{"formula": "SiO2 on Si(001)", "case": "Si dangling bond (backed by three Si, a centre of the Pb family) near the interface, 0.9 Å into the Si from interface 1, total charge -1, reaction: Si-H + H in a bond of the channel → bare Si + H2", "xc": "r2SCAN", "remark": "one path at one site in one model; the bonds that change differ from those named; the reactants have a lower arrangement; the same calculation in HSE06 missed its lab check", "forward activation energy [eV]": 0.31, "total-energy change from initial to final state [eV]": -0.21}
{"formula": "dangling bond on an As atom bonded to one Al, one Ga and one In, near the interface of Al2O3 with As-terminated In0.5Ga0.5As(001)", "case": "1.0 Å into the In0.5Ga0.5As from interface 2, the lower As-terminated (001) face of In0.5Ga0.5As against Al2O3, total charge 0, reaction: As• + H2O → As-OH + H", "xc": "r2SCAN", "remark": "one path at one site in one model; a route with other bond changes is lower; the released atom ends up bonded, not free; an end point may not be fully relaxed; more than one step, with one saddle converged; the path dips below its start; HSE06 and r2SCAN have different tops; not checked against measurements", "forward activation energy [eV]": 1.64}
{"formula": "Si DB backed by three C atoms near the 4H-SiC(1-100)/SiO2 interface", "case": "0.2 Å into the 4H-SiC from interface 1, total charge 0, reaction: Si• + HF → Si-F + H", "xc": "r2SCAN+rVV10", "remark": "one path at one site in one model; the released atom ends up bonded, not free; a higher saddle may be missing; not checked against measurements", "forward activation energy [eV]": 0.84}